DFT results

| crystal | symmetry | functional | remark | formation energy per atom [eV atom⁻¹] | experiment |
|---|---|---|---|---|---|
| AgCuF6 | P312 | DFT (LDA) | - | -1.29 | - |
| In1 Rb2 S4 Sc1 | P-3m1 | DFT (r2SCAN) | - | -1.57 | - |
| Sb2 Sc3 | R-3m | MACE-MPA-0 (machine-learned potential) | - | -0.64 | - |
| In2 O4 Sr1 | Cmcm | DFT (r2SCAN) | - | -2.20 | - |
| B1 In3 Sb4 | I-42m | DFT (PBEsol) | - | 0.11 | - |
| Sr4ZnMg | P4/mmm | hybrid DFT (HSE06) | - | -0.06 | - |
| Ca1 Ga1 N1 Si1 | P4/nmm | MS-PBEl | - | -0.46 | - |
| Cs1 K1 Na2 Te2 | P4mm | DFT (r2SCAN) | - | -1.21 | - |
| Au4 Hf1 Y1 | P4/mmm | rev-vdW-DF2 | - | -0.75 | - |
| Al3 In2 P3 Sb2 | R3m | hybrid DFT (HSE06) | - | -0.35 | - |
| As1 Rh1 Sr1 | P63/mmc | DFT (LDA) | - | -0.81 | - |
| Ta2WCo | Fm-3m | rSCAN | doubtful: it includes the strain energy of another functional's geometry | -0.09 | - |
| Ge1 Si3 Ti3 W1 | Pm | PET-OMat-S (machine-learned potential) | - | -0.35 | - |
| cubic ZnO2 | - | DFT (PBEsol) | - | -0.80 | formation enthalpy -300 kJ/mol, or -1.04 eV/atom |
| Al1 Co1 Ir1 Ta1 | P4mm | DFT (PBEsol) | - | -0.60 | - |
| Hg1 Mg1 Te2 | Pmn21 | PET-MAD-S 1.6 (machine-learned potential) | - | -0.65 | - |
| In4NP2As | Amm2 | DFT (r2SCAN) | - | -0.16 | - |
| Pd1 Pt1 Si2 Zr2 | P-6m2 | DFT (LDA) | doubtful: it includes the strain energy of another functional's geometry | -0.95 | - |
| MgLa2 | I4/mmm | vdW-DF3-opt2 | - | -0.05 | - |
| Ba3 Sb4 Zn2 | C2/m | r²SCAN+D4+SOC | - | -0.92 | - |
| Cs1 K1 S1 | R-3m | hybrid DFT (HSE06) | - | -1.09 | - |
| B1 Ti1 Zn1 | P-3m1 | DFT (PBEsol) | - | -0.59 | - |
| Cu1 Ga2 Pd2 Sc1 | P-3m1 | hybrid DFT (HSE06) | doubtful: it includes the strain energy of another functional's geometry | -0.73 | - |
| Pd5 Pt1 Ta4 | Cmmm | vdW-DF2 | - | -0.34 | - |